Computed values

Task: estimate the PBEsol ΔSCF on HSE06 geometries result for a Si atom (bonded to 3 Si at 2.35 to 2.40 Å; 2.1 Å from the defect's centre; 7.6 Å into the Si from the other interface) at a Si vacancy (charge -1; spin moment 1 μB; 7.5 Å into the Si from the interface) in a stack of coherent Si$_{0.75}$Ge$_{0.25}$/Si(001) heterostructure with Si$_{0.75}$Ge$_{0.25}$ strained to the substrate (remark: atoms' shifts narrowly missed their lab check; one small model of the interface; includes a move of the unpaired electrons, which photoemission may not show; the frozen core made Si's shifts 12% too large in test molecules).
Answer: final-state term of ΔE$_B$(Si 2p) relative to the same atom in the defect-free model -0.44 eV